Calculated properties

r2SCAN gives a Co-on-Ni substitution in SrNi4Cu8 (C2/m) (1 of 8 replaced) a density of electronic states g(E) within roughly 0.4 eV on either side of the Fermi level of 0.564 states/eV per atom, a spin polarization around the Fermi energy of -9.75 %, a net μ_spin per cell of 1.982 μ_B and a largest local spin magnetic moment μ_spin of 1.676 μ_B.
OFR2 predicts that Ca4Zn3Cu3Al2 (Pm) has a density of electronic states g(E) within roughly 0.4 eV on either side of the Fermi level of 0.457 states/eV per atom.